Computed values

When an O atom (bonded to 2 Ga and 1 Zn; 3.98 Å from the defect) at interstitial H (charge -1; as a hydroxyl; nearest metals Ga at 2.3 Å, Ga at 2.4 Å, Ga at 2.6 Å, Zn at 2.7 Å and Ga at 3.1 Å) in a-Ga-Zn-O (cation ratio Ga:Zn = 5:1) is calculated with DFT (r2SCAN) (remark: not checked against measurements; a learned potential made the glass; metals trap two of the electrons; without the cell's charged background, about 0.2 eV higher per unit of positive charge; with the core hole its sign may differ), the ΔEB(O 1s, initial state) with respect to the pristine-film O average is -0.29 eV and the initial-state oxygen 1s core-electron binding energy minus that of the same atom without the defect is -0.13 eV.
When one impact of a neutral 25 eV O atom on bare monoclinic HfO2(-111) (incident along the normal, on a line that passes 0.80 Å from O 1.2 Å below the top and 1.59 Å from Hf 1.2 Å below the top, slab at 0 K, depths below the host's highest atom, negative above it) is calculated with r2SCAN molecular dynamics (remark: one trajectory, not a mean), the potential energy change ΔV at 0.5 fs along the trajectory is -0.08 eV, the potential energy change ΔV at 4.1 fs along the trajectory is -0.21 eV, the potential energy change ΔV at 7.7 fs along the trajectory is -0.42 eV, the potential energy change ΔV at 11.3 fs along the trajectory is -0.49 eV, the potential energy change ΔV at 15 fs along the trajectory is -0.25 eV and the potential energy change ΔV at 18.7 fs along the trajectory is 6.57 eV.
When an O atom (bonded to 3 Ga; 2.78 Å from the defect) at an O vacancy holding one H (charge +1; as H on metal; the missing O was bonded to 1 In and 2 Ga; nearest metals Ga at 2.1 Å, In at 2.5 Å, Ga at 2.6 Å, Ga at 3.2 Å and Ga at 3.4 Å) in non-crystalline In–Ga–Zn oxide with [In]:[Ga]:[Zn] = 1:4:1 is calculated with HSE06 on r2SCAN geometries (remark: such values missed their lab check; a learned potential made the glass), the nuclear quadrupole coupling constant C_Q of ¹⁷O is 4.30 MHz.
We ran B2GP-PLYP-D3(BJ)//ωB97X-D3(BJ) on the gas-phase dissociative ionization e⁻ + Y(OH)(OiPr)2 → Y(OH)(OiPr)⁺ + OiPr + 2 e⁻ (remark: not checked against measurements) and found that its thermochemical threshold Eth(0 K) is 10.34 eV.
When an O atom (bonded to 2 Ga and 1 Zn; 2.61 Å from the defect) at interstitial H (charge -1; as H on metal; nearest metals Ga at 1.8 Å, In at 2.1 Å, Ga at 2.5 Å, Zn at 2.6 Å and Ga at 2.6 Å) in amorphous In-Ga-Zn oxide (In:Ga:Zn = 1:3:2) is calculated with DFT (r2SCAN) (remark: not checked against measurements; a learned potential made the glass; usually not the lowest form at this charge; without the cell's charged background, about 0.2 eV higher per unit of positive charge; with the core hole its sign may differ), the ΔEB(O 1s, initial state) with respect to the pristine-film O average is -0.40 eV and the initial-state oxygen 1s core-electron binding energy minus that of the same atom without the defect is -0.34 eV.
We ran TASK on H_i near the nitrided SiO2/4H-SiC(11-20) interface (amorphous SiO2 layer, 2.1 Å away from interface 1, bonded to 1 nitrogen when the charge is +1 and to 1 silicon when it is -1) (remark: one site in one model; its depth differs with its charge; the same calculation in HSE06 missed its lab check) and found that its defect level (+1/-1) above EV of 4H-SiC is 2.28 eV.
We ran DFT (r2SCAN) on an interstitial Ar atom in AlIr [Pm-3m, no. 221] (Ar(g) → Ar at the minimum-energy site, neighbors: 4 Al, 2 Ir) (remark: not checked against measurements; the real crystal is probably full of vacancies, unlike this ideal one; the small cell strains the interstitial, raising its energy) and found that its solution energy E_sol excluding zero-point energy is 15.08 eV and its ZPE-corrected solution energy is 15.14 eV.
We ran DFT (r2SCAN) on substitutional Ge on an Si site near the amorphous SiO2/amorphous InGaZnO4 interface (d = 0.9 Å from interface 2 into a-SiO2, local coordination 4 × O) (remark: one site in one model; shallow levels aren't counted) and found that its charge state stable throughout the band gap of amorphous InGaZnO4 is 0.00 e.
We ran hybrid DFT (HSE06) on a substitutional Mn impurity at the Ga site adjacent to a substitutional Cd impurity at the Ga site in GaN (charge 0, spin 3/2, about Cs symmetry, nucleus: Ga with 4 N at 1.89 to 2.01 Å, 3.24 Å from the atom with the most spin, mean of 2 alike) (remark: the isotropic part lacks core polarization) and found that its Fermi contact term for ⁶⁹Ga is 24.8 MHz and its ⁶⁹Ga anisotropic hyperfine parameter b (A∥ = a + 2b) is 1.45 MHz.
When a surface Si atom (bonded to 3 N, and to F of the adsorbate; 0.4 Å below the adsorbate-free surface's top heavy atom) beside intact adsorbed hexafluorobutadiene on pristine β-Si3N4(0001) (adsorbed at a surface density of 0.67 × 10¹⁴ per cm²) is calculated with r2SCAN on r2SCAN+rVV10 geometries (remark: the surface is metastable, as it has a lower form; at best metastable, as a reacted form is lower), the ground-state QTAIM charge of Si is 3.07 e and the Q_Bader of Si (final state, incl. core-hole charge) is 2.98 e.
We ran HSE06 on r2SCAN geometries on a Zn atom (bonded to 4 O at 1.97 to 2.09 Å) in amorphous In-Ga-Zn oxide (In:Ga:Zn = 1:3:6) (defect-free, quenched sample 7) (remark: such values missed their lab check; a learned potential made the glass) and found that its ⁶⁷Zn quadrupolar coupling constant C_Q is 23.9 MHz.
When a Ga atom (bonded to 4 O; 2.77 Å from the defect) at interstitial H (charge -1; as a hydroxyl; nearest metals Ga at 2.4 Å, Ga at 2.6 Å, Zn at 2.7 Å, Ga at 2.8 Å and Ga at 2.8 Å) in amorphous Ga-Zn oxide (Ga:Zn = 1:1) is calculated with HSE06 on r2SCAN geometries (remark: such values missed their lab check; a learned potential made the glass; metals trap two of the electrons), the ⁷¹Ga quadrupolar coupling constant C_Q is -17.6 MHz.